Q: What does DFT (PBEsol) give for a two-dimensional (2D) nanosheet of W₂MoS₅Se (uniaxial Δa/a0 = +0.5%, with a the shortest lattice vector)?
A: The in-plane transverse strain is -0.102 %.

Q: What does DFT (PBEsol) give for a two-dimensional (2D) nanosheet of HfSnS₂Te₂ (in-plane uniaxial ε = -3%, ⊥ shortest lattice translation)?
A: The in-plane transverse strain is 0.913 %.

Task: estimate the DFT (PBEsol) result for a two-dimensional (2D) nanosheet of TaSnSe₄ (uniaxial Δa/a0 = +3%, with a the shortest lattice vector).
Answer: in-plane transverse strain -0.639 %

Q: What does DFT (PBEsol) give for a sheet of W2MoS6 (+1.2% uniaxial strain along a shortest lattice vector)?
A: The in-plane transverse strain is -0.260 %.

Q: What does DFT (PBEsol) give for a two-dimensional (2D) nanosheet of VSnSe₄ (uniaxial Δa/a0 = +2%, with a the shortest lattice vector)?
A: The in-plane transverse strain is -0.293 %.

Q: What does DFT (PBE) give for a two-dimensional (2D) nanosheet of V₂MoReS₈ (in-plane uniaxial ε = +1.5%, ⊥ shortest lattice translation)?
A: The in-plane transverse strain is -0.328 %.

Q: What does DFT (PBE) give for a two-dimensional (2D) nanosheet of NbW₂S₅Se (uniaxial Δa/a0 = +1.5%, with a the shortest lattice vector)?
A: The in-plane transverse strain is -0.379 %.

Q: What does DFT (PBEsol) give for a two-dimensional (2D) nanosheet of ordered W₀.₅Mo₀.₅S₂ (in-plane uniaxial ε = +6%, ⊥ shortest lattice translation)?
A: The in-plane transverse strain is -1.119 %.

Task: estimate the DFT (r2SCAN) result for a sheet of WReS4 (-1% uniaxial strain along a shortest lattice vector).
Answer: in-plane transverse strain -0.082 %

Task: estimate the DFT (PBE) result for a two-dimensional (2D) nanosheet of VSeTe (uniaxial Δa/a0 = +3%, with a the shortest lattice vector).
Answer: in-plane transverse strain -1.018 %

Q: What does DFT (PBEsol) give for a sheet of GeSe (-1% uniaxial strain in its plane, at right angles to a shortest lattice vector)?
A: The in-plane transverse strain is 0.432 %.

Q: What does DFT (r2SCAN) give for a two-dimensional (2D) nanosheet of chromium sulfur bromide (CrSBr) (in-plane uniaxial ε = -2.4%, ⊥ shortest lattice translation)?
A: The in-plane transverse strain is 0.291 %.

Task: estimate the DFT (PBE) result for a two-dimensional (2D) nanosheet of vanadium(III) oxybromide (VOBr) (uniaxial Δa/a0 = +4%, with a the shortest lattice vector).
Answer: in-plane transverse strain -1.358 %

Q: What does DFT (PBEsol) give for a two-dimensional (2D) nanosheet of Ta₂PdSe₆ (in-plane uniaxial ε = +0.8%, ⊥ shortest lattice translation)?
A: The in-plane transverse strain is -0.103 %.

Task: estimate the DFT (PBEsol) result for a two-dimensional (2D) nanosheet of MnFeSSe (in-plane uniaxial ε = +1.2%, ⊥ shortest lattice translation) (remark: doubtful).
Answer: in-plane transverse strain -0.249 %

Task: estimate the DFT (PBE) result for a sheet of PbSnCl4 (+1% uniaxial strain along a shortest lattice vector).
Answer: in-plane transverse strain -0.270 %

Task: estimate the DFT (PBEsol) result for a two-dimensional (2D) nanosheet of ordered Sn₀.₅Ge₀.₅O₂ (uniaxial Δa/a0 = +0.8%, with a the shortest lattice vector).
Answer: in-plane transverse strain -0.203 %

Task: estimate the DFT (r2SCAN) result for a two-dimensional (2D) nanosheet of ordered GaSe₀.₂₅S₀.₇₅ (in-plane uniaxial ε = +1.6%, ⊥ shortest lattice translation).
Answer: in-plane transverse strain -0.360 %

Task: estimate the DFT (PBEsol) result for a sheet of As2Te3 (+0.75% uniaxial strain along a shortest lattice vector).
Answer: in-plane transverse strain -0.318 %

Task: estimate the DFT (PBE) result for a two-dimensional (2D) nanosheet of VNbS₄ (uniaxial Δa/a0 = +2%, with a the shortest lattice vector).
Answer: in-plane transverse strain -0.688 %

Task: estimate the DFT (PBE) result for a two-dimensional (2D) nanosheet of Ge₂PBr (uniaxial Δa/a0 = -1.2%, with a the shortest lattice vector).
Answer: in-plane transverse strain 0.379 %

Task: estimate the DFT (PBEsol) result for a two-dimensional (2D) nanosheet of ordered WS₁.₅Se₀.₅ (uniaxial Δa/a0 = +0.5%, with a the shortest lattice vector).
Answer: in-plane transverse strain -0.100 %

Task: estimate the DFT-LDA result for a two-dimensional (2D) nanosheet of ordered Hf₀.₅Zr₀.₅Se₂ (uniaxial Δa/a0 = +2%, with a the shortest lattice vector).
Answer: in-plane transverse strain -0.401 %

Q: What does DFT-LDA give for a sheet of HfSSe (-1.6% uniaxial strain along a shortest lattice vector)?
A: The in-plane transverse strain is 0.308 %.

Task: estimate the DFT (PBE) result for a two-dimensional (2D) nanosheet of ZrSnSSe₃ (uniaxial Δa/a0 = +1.2%, with a the shortest lattice vector).
Answer: in-plane transverse strain -0.328 %

Q: What does DFT (PBE) give for a two-dimensional (2D) nanosheet of HfSnSeS₃ (in-plane uniaxial ε = +0.8%, ⊥ shortest lattice translation)?
A: The in-plane transverse strain is -0.132 %.

Task: estimate the DFT (r2SCAN) result for a two-dimensional (2D) nanosheet of In₆Se₅S (uniaxial Δa/a0 = +2%, with a the shortest lattice vector).
Answer: in-plane transverse strain -0.592 %

Q: What does DFT (r2SCAN) give for a two-dimensional (2D) nanosheet of GeSnS₂Se₂ (uniaxial Δa/a0 = +1.2%, with a the shortest lattice vector)?
A: The in-plane transverse strain is -0.325 %.

Q: What does DFT (PBEsol) give for a two-dimensional (2D) nanosheet of TiSSe (in-plane uniaxial ε = -1.2%, ⊥ shortest lattice translation)?
A: The in-plane transverse strain is 0.265 %.

Q: What does DFT (PBE) give for a two-dimensional (2D) nanosheet of ordered Sn₀.₅Ge₀.₅S₂ (in-plane uniaxial ε = -1%, ⊥ shortest lattice translation)?
A: The in-plane transverse strain is 0.277 %.

Task: estimate the DFT (PBEsol) result for a two-dimensional (2D) nanosheet of ordered Mg₀.₅Cd₀.₅Cl₂ (in-plane uniaxial ε = +2%, ⊥ shortest lattice translation).
Answer: in-plane transverse strain -0.609 %

Task: estimate the DFT (PBEsol) result for a sheet of ZrSnS2Se2 (-1% uniaxial strain along a shortest lattice vector).
Answer: in-plane transverse strain 0.248 %